Simulation summary

* Ge dangling bond backed by two Si and one Ge near the interface of SiO2 on relaxed Si0.25Ge0.75(001), 0.9 Å into the Si0.25Ge0.75 from interface 1, total charge 0, reaction: Ge-H + H′2 → Ge-H′ + HH′: HSE06 (remark: one path at one site in one model; this method missed its lab check) initial state (IS) energy with the noninteracting neutral passivated defect and H2 gas molecule as the reference 0.05 eV, relative energy of the transition structure (zero: neutral passivated defect alone + gaseous H2) 3.07 eV
* a Si dangling bond (backed by three Si) near the interface of HfO2 on Si(001), 0.6 Å into the Si from interface 1, the upper (001) face of Si against HfO2, total charge 0, reaction: Si-H + H′2 → Si-H′ + HH′: RPBE (remark: one path at one site in one model; an end point may not be fully relaxed; the same calculation in HSE06 missed its lab check) initial state (IS) energy with the noninteracting neutral passivated defect and H2 gas molecule as the reference 0.71 eV, final-state energy relative to the isolated neutral passivated site and gas-phase H2 0.75 eV
* O dangling bond (backed by two Hf) near the interface of amorphous HfO2 on monolayer MoS2, 1.5 Å into the amorphous HfO2 from interface 2, total charge 0, reaction: O-H + H′2 → O-H′ + HH′: r2SCAN+rVV10 (remark: one path at one site in one model; may include a change elsewhere in the stack; not checked against measurements) initial state (IS) energy with the noninteracting neutral passivated defect and H2 gas molecule as the reference 0.06 eV, relative energy of the transition structure (zero: neutral passivated defect alone + gaseous H2) 1.96 eV, final-state energy relative to the isolated neutral passivated site and gas-phase H2 0.35 eV